DFT (r2SCAN) run on Os5ZnAl7 (space group I4mm) finished: magnetic moment = 0.0 μB/atom
DFT (r2SCAN) run on MgScAlO4 (space group P2/m) finished: magnetic moment = 0.0 μB/atom
DFT (r2SCAN) run on Ag12V12BrF71 (space group Pm) finished: magnetic moment = 0.0 μB/atom
r2SCAN+rVV10 run on Cs₂ZnTe₂ (space group Pccm, orthorhombic) finished: magnetic moment = 0.0 μB/atom
r2SCAN+U run on LaCu₃₁O₄₈ (space group R3, rhombohedral) finished: magnetic moment = 0.0 μB/atom
revTPSS run on Mn₅GeB₂ (space group I4/mcm, tetragonal) finished: magnetic moment = 1.1 μB/atom
r2SCAN+rVV10 run on Na₂ZnSe₂ (space group Ibam, orthorhombic) finished: magnetic moment = 0.0 μB/atom
DFT (r2SCAN) run on Ac₄Be₃O₉ (space group Amm2, orthorhombic) finished: magnetic moment = 0.0 μB/atom
DFT (r2SCAN) run on D022 VAl3 (space group I4/mmm) finished: magnetic moment = 0.0 μB/atom
r2SCAN+rVV10 run on TiNb₆Se₁₃ (space group P6₃/m, hexagonal) (remark: the magnetic order is undecided) finished: magnetic moment = 0.0 μB/atom
DFT (r2SCAN) run on LuV₁₇B₃₆ (space group P6/mmm, hexagonal) finished: magnetic moment = 0.0 μB/atom
r2SCAN+rVV10 run on Bi₁₆MoSb₁₅Te₄₇I (space group Cm, monoclinic) (remark: the magnetic order is undecided) finished: magnetic moment = 0.0 μB/atom